substitutional Sn on the Si site at the C49-TiSi$_2$(010)/Si(001) interface, at a coverage of 1.69 × 10¹⁴ atoms cm⁻² by HSE06 (remark: an idealized interface; the same calculation in r2SCAN failed its lab check) → change in n-type Schottky barrier height (doped − undoped) 0.12 eV
phosphorus replacing silicon at the interface of TiN(111) with 4H-SiC(0001), at a coverage of 0.76 × 10¹⁴ atoms cm⁻² by r2SCAN (remark: carriers limit the shift; an idealized interface; this method failed its lab check on Si and Ge) → change in n-type Schottky barrier height (doped − undoped) -0.31 eV
Bi in place of Ge at the interface of NiGe(101) on Ge(111), 1.79×10¹⁴ per cm² by HSE06 (remark: a coarse k-mesh; an idealized interface; the same calculation in r2SCAN failed its lab check) → change in n-type Schottky barrier height (doped − undoped) 0.06 eV
Sn_Ga at the interface of Al(001) with As-terminated GaAs(001), at a coverage of 1.56 × 10¹⁴ atoms cm⁻² by HSE06 (remark: an idealized interface; the same calculation in r2SCAN failed its lab check on Si and Ge) → change in n-type Schottky barrier height (doped − undoped) -0.54 eV
TiGe$_2$(010)/Ge(001) interface with interstitial O, at a coverage of 1.24 × 10¹⁴ atoms cm⁻² by r2SCAN (remark: another sort of site lies lower; the Fermi level reaches a band edge; an idealized interface; this method failed its lab check) → change in n-type Schottky barrier height (doped − undoped) 0.07 eV
Te in place of N at the interface of ZrB2(0001) on GaN(0001), 0.71×10¹⁴ per cm² by r2SCAN (remark: carriers limit the shift; an idealized interface; this method failed its lab check on Si and Ge) → change in n-type Schottky barrier height (doped − undoped) -0.09 eV
substitutional Al on the Si site at the ScSi(010)/Si(001) interface, at a coverage of 1.69 × 10¹⁴ atoms cm⁻² by r2SCAN (remark: a nearly equal site gives another shift; the Fermi level reaches a band edge; a lone dopant may differ; an idealized interface; this method failed its lab check) → change in n-type Schottky barrier height (doped − undoped) 0.06 eV
Te in place of Si at the interface of MoSi2(110) on Si(111), 0.49×10¹⁴ per cm² by r2SCAN (remark: an idealized interface; this method failed its lab check) → change in n-type Schottky barrier height (doped − undoped) -0.09 eV
NiAl(001)/GaAs(001) interface with Ge substituted for Ga, at a coverage of 1.56 × 10¹⁴ atoms cm⁻² by HSE06 (remark: a coarse k-mesh; an idealized interface; the same calculation in r2SCAN failed its lab check on Si and Ge) → change in n-type Schottky barrier height (doped − undoped) -0.42 eV
Al in place of Si at the interface of CoSi2(111) on Si(111), type A, 0.65×10¹⁴ per cm² by r2SCAN (remark: an idealized interface; this method failed its lab check) → change in n-type Schottky barrier height (doped − undoped) -0.03 eV
gallium replacing silicon at the interface between type-A CoSi$_2$(111) and Si(111), at a coverage of 0.65 × 10¹⁴ atoms cm⁻² by r2SCAN (remark: an idealized interface; this method failed its lab check) → change in n-type Schottky barrier height (doped − undoped) 0.04 eV
carbon replacing silicon at the interface between NiSi(001) and Si(001), at a coverage of 1.12 × 10¹⁴ atoms cm⁻² by r2SCAN (remark: another sort of site lies lower; an idealized interface; this method failed its lab check) → change in n-type Schottky barrier height (doped − undoped) -0.03 eV